wurtzite gallium nitride, pair made of a P-on-N substitution and a N vacancy, charge 0, spin 1/2, about Cs symmetry, nucleus: Ga with 3 N at 1.94 to 1.99 Å, with the most spin, mean of 2 alike; HSE06 (remark: the isotropic part lacks core polarization); principal ⁶⁹Ga hyperfine value (smallest in size) 705 MHz; principal ⁶⁹Ga hyperfine value (middle in size) 708 MHz; principal ⁶⁹Ga hyperfine value (largest in size) 816 MHz